Calculated properties

wurtzite AlN with B on 8.33% of the cation sites and La on 8.33% of the cation sites, stress-free, one quasi-random Al40B4La4N48 cell, uniform polarization reversal through the layered hexagonal structure / HSE06 on r²SCAN+rVV10 geometries / theoretical band gap (at the transition state) 3.22 eV
beta-Ga2O3 [#12], S_O-S_O associate, charge +2, on the O site with 3 Ga at 1.84 to 1.94 Å, atom: Ga with 3 O at 1.80 to 1.83 Å and 1 S at 2.27 Å, 2.3 Å from the defect / r²SCAN ΔSCF (remark: such values missed their lab check, which had only other elements) / core-level Ga 2p binding-energy shift (relative to the same site in the perfect crystal) 0.97 eV / core-level Ga 2p binding-energy shift (relative to the mean over Ga's sites in the perfect crystal) 1.01 eV / initial-state part of the Ga 2p shift (relative to the same site in the perfect crystal) 1.23 eV / final-state (screening) part of the Ga 2p shift (relative to the same site in the perfect crystal) -0.26 eV
orthorhombic NiSi [#62], Rh_Si, rich limits from the elemental reference phases or the onset of spontaneous vacancy formation, neglecting secondary compound phases / DFT-r2SCAN (remark: not checked against measurements; may not be converged with the cell's size) / solution energy (Ni-rich, Rh from bulk Rh) 0.68 eV / solution energy (Si-rich, Rh from bulk Rh) 1.63 eV
adsorbate-free MgO(100), one impact of a neutral 25 eV Ar atom, perpendicular impact aimed 1.09 Å off a top O and 1.11 Å off a top Mg, slab held at 0 K, depths counted downward from the highest host atom, negative above it / r²SCAN molecular dynamics (remark: the total energy wasn't well conserved; one trajectory, not a mean) / kinetic energy of the projectile (at 1.2 fs) 25.04 eV / kinetic energy of the projectile (at 7.1 fs) 25.05 eV / kinetic energy of the projectile (at 13 fs) 24.86 eV / kinetic energy of the projectile (at 19 fs) 23.28 eV / kinetic energy of the projectile (at 25.5 fs) 15.36 eV / kinetic energy of the projectile (at 28.7 fs) 9.36 eV